Crystal; Symmetry; Case; Method; Remark; Si–O–In bond angle [degrees]
cubic InP; F4̄3m, no. 216; complex of a Si substitutional on In and an O substitutional on P, charge +2, Cs symmetry, atom: the defect's O, with 1 Si and 1 In as neighbours; r²SCAN; the defect has a further local mode, which wasn't calculated; 135